rev-vdW-DF2 predicts that Si(CH3)3 on η2-CuAl(001) with mixed Al/Cu termination (cell axes ordered b < c < a) has a shortest bond from adsorbate Si to surface Al of 2.47 Å and a longest C-Si bond length within the adsorbate of 1.90 Å.